Computed values

the HfAg3(100) surface [P4/nmm] (9.6 Å film) was studied in SG4, where its work function φ equals 3.68 eV.
the Pd5Se(100) surface [C2/m] (15.4 Å film) was studied in r2SCAN+SOC, where its work function φ equals 5.05 eV.
Within r2SCAN+SOC, the (001) surface of Sc3Se2S [Immm] (11.4 Å film) is found to have a work function φ of 3.09 eV.
the La3IrSn3Ge2(10-10) surface [P-62m] (6.6 Å film) was studied in r2SCAN, where its work function φ equals 2.53 eV.
the Ta2NbRu2Cu(110) surface [P4mm] (6.4 Å film) was studied in r2SCAN+SOC, where its work function φ equals 4.42 eV.
Within rev-vdW-DF2, the Hf2Nb3TiC6(100) surface [C2/m] (9.5 Å film) is found to have a work function φ of 3.90 eV.
Within r2SCAN+rVV10, the SrNiAl2(11-20) surface [R3m] (6.3 Å film) is found to have a work function φ of 3.33 eV.
Within HSE06, a slab cut parallel to the (100) plane of TiPt5 (about 10 Å thick) is found to have a work function φ of 5.11 eV.